First-principles data

At the r2SCAN level, Ba-doped monoclinic HfO₂ (P21/c) with Ba on 3.12% of cation sites and charge-compensating vacancies on 1.56% of O sites (clamped to the polar phase's (001) plane at -2% biaxial strain, in its own lowest orientation, one quasi-random Hf31BaO63 cell) (remark: not checked against measurements) shows a tr(ε^S)/3 (static, relative) of 17.1, a static ε^S_33 in the film frame, long axis along the normal and twofold axis in the plane of 15.2, a tr(ε_∞)/3 of 4.58, a smallest principal value of ε_r^S (static) of 14.5, a second-largest principal static permittivity at constant strain of 18.3 and a greatest principal value of the static relative permittivity tensor at zero strain change of 18.6.

At the r2SCAN level, monoclinic (P21/c) HfO2 with Mg on 3.12% of the cation sites and compensating vacancies on 1.56% of the O sites (clamped to the polar phase's (001) plane at +1% biaxial strain, in its own lowest orientation, one quasi-random Hf31MgO63 cell) (remark: not checked against measurements) shows a tr(ε^S)/3 (static, relative) of 18.1, a static ε^S_33 in the film frame, long axis along the normal and twofold axis in the plane of 15.3, a tr(ε_∞)/3 of 4.50, a smallest principal value of ε_r^S (static) of 15.0, a second-largest principal static permittivity at constant strain of 19.5 and a greatest principal value of the static relative permittivity tensor at zero strain change of 19.8.